{"compound": "K2PdAs2", "space_group": "Cmcm", "method": "HSE06", "calculated least direct gap [eV]": 1.61}
{"compound": "Y2ZnS4", "space_group": "Fd-3m", "method": "HSE06", "calculated least direct gap [eV]": 1.64}